Calculated properties

According to PBEsol, cubic MgZnSi (magnesium zinc silicide) [F-43m] has a Debye temperature (elastic) of 373.2 K.